Sc2Si2O7 (P43212); r2SCAN; formation energy -3.4 eV/atom
Ir4Si3Te (P21/c, No. 14); r2SCAN; bulk modulus 66 GPa
ZrRuIr2 (P4/mmm, No. 123), (111) surface plane; r2SCAN; surface energy 2.4 J/m2
Nb32Ge15C (Cm); r2SCAN; density 8.35 g/cm³; cohesive energy 6.13 eV/atom; states at Fermi level 0.387 per eV per atom
SnSi20As24 (C2/m, No. 12); r2SCAN+rVV10; density 3.99 g/cm³; cohesive energy 3.92 eV/atom; states at Fermi level 0.038 per eV per atom
AgNb2Se4 (Cmce, No. 64), (001) surface plane; r2SCAN; surface energy 0.4 J/m2
YAsO4 (P21/c, No. 14), carriers: electrons; HSE06 with spin-orbit coupling where it matters, over all directions; mean electron effective mass 0.48 m_e
alpha-Hg, (10-11) surface plane; r2SCAN+rVV10; surface energy 0.4 J/m2
Sr2Zr3O8 (C2/m, No. 12), (31-1) surface plane; r2SCAN; surface energy 0.8 J/m2
Nd2MgGeO6 (P21/c, No. 14); HSE06; electronic permittivity 3.99; lowest optical vibration at Γ 95 cm⁻¹; highest vibration at Γ, with the longitudinal shift 712 cm⁻¹
Sc4Zr2Nb4GeC8 (P2/m, No. 10); r2SCAN; formation energy -0.8 eV/atom
Ta3SiC2 (P63/mmc, No. 194), (10-11) surface plane; r2SCAN; surface energy 2.0 J/m2